DFT results

When Ca3SiN3F in C2/c is calculated with DFT-r2SCAN, the single-crystal elastic constant C46 is -2.0 GPa.